Simulation summary

crystal, symmetry, case, theory, remark, result
Ta2NbWRu2, Cmmm, at 15 GPa, r2SCAN meta-GGA, -, lattice constant a 4.392 angstrom; unit-cell edge length b 13.31 angstrom; unit-cell edge length c 3.131 angstrom; ρ 15.25 g/cm^3; ⟨d_NN⟩ 2.695 angstrom; minimum first-shell coordination distance d_min of Ta 2.694 angstrom
Mg4NiCu, I422, -, BEEF-vdW, -, calculated bandgap energy 0.00 eV
ZrTiAs2, P-6m2, -, r2SCAN meta-GGA, -, E_f -1.20 eV atom⁻¹
tetragonal RbMgSb, P4/nmm, -, DFT (PBEsol), -, E_f -0.59 eV atom⁻¹
orthorhombic Ta4Nb4MnFe, Cmmm, uniaxial strain ε = +0.8% along [010], MACE-MPA-0 (machine-learned potential), without LO-TO splitting, ω_max(Γ) 245 cm⁻¹
dhcp palladium, -, -, PET-OMAD-S (machine-learned potential), without LO-TO splitting, ω_max(Γ) 229 cm⁻¹
rhombohedral LiLu2NbO6, R3, -, HSE06 hybrid DFT, without LO-TO splitting, ω_max(Γ) 746 cm⁻¹
monoclinic SrCaHf3O8, Cm, -, vdW-DF-cx, doubtful: it includes the strain energy of another functional's geometry, mixing enthalpy with respect to C2/m Ca2Hf3O8 and C2/m Sr2Hf3O8 4.228 meV/atom
Cu2HgSiS4, Pc, -, HSE06 hybrid DFT, -, volume per atom 19.6 A^3/atom
Be2SSe, P-4m2, -1% biaxial strain in the (100) plane, PET-OMAD-S+D3(BJ) (machine-learned potential), -, ΔE vs. the undeformed cell 1.909 meV/atom; mean in-plane stress σ_∥ (positive = tensile) -2.045 GPa
orthorhombic HfMoN2, Pmmn, -, AM05, -, electronic density of states near the Fermi level (within about 0.2 eV) 0.523 states/eV per atom
orthorhombic Sr2Cu2Zn, Immm, -, optB86b-vdW, -, electronic density of states near the Fermi level (within about 0.2 eV) 0.508 states/eV per atom
rhombohedral ordered Sc0.5Ga0.5N, R3m, -, TM, doubtful: the cell isn't fully relaxed, calculated smallest valence-to-conduction band gap at the same k-point 2.104 eV
rhombohedral RbK2LaBr6, R3, -, MACE-MPA-0 (machine-learned potential), -, volume per atom 43.6 A^3/atom
CsRbNa2Zr2O6, Amm2, -, HSE06 hybrid DFT, -, VRH shear modulus G 20.44 GPa; E_VRH 54.54 GPa; Γ-point frequency of the computational cell's topmost phonon branch 721.4 cm⁻¹; Hill-averaged Poisson ratio 0.334; longitudinal wave speed c_L in a polycrystal 4.353 km/s; aggregate shear-wave velocity V_S 2.173 km/s
rhombohedral BaLa2Pt3Sn3, R32, -, DFT (PBEsol), -, E_f -0.88 eV atom⁻¹
monoclinic ordered SiSe0.5S1.5, P21, -, r²SCAN+D3(BJ), -, volume per atom 23.9 A^3/atom
tetragonal Mg2ScSn, P4/mmm, -, HISS, -, volume per atom 21.6 A^3/atom
orthorhombic ZrVN2, Pmma, at the lattice parameters of ZrTiN2, r2SCAN meta-GGA, -, net magnetization 0.32 Bohr magnetons per atom
YV2Ge2, I4/mmm, -, OFR2, -, volume per atom 17.0 A^3/atom
cubic Zn3PdCu4, Im-3m, -, DFT (PBEsol), -, volume per atom 12.5 A^3/atom
Hf2Au3Cu, P4mm, -, OFR2, -, volume per atom 17.2 A^3/atom
monoclinic Sc2Ti2O7, C2/m, -, DFT (PBEsol), -, one-third of the trace of the high-frequency dielectric tensor 4.654; long-wavelength refractive index n_∞ averaged over polarisation directions 2.157
orthorhombic YMoN3, Cmcm, -, DFT (PBEsol), -, θ_D^el 501.0 K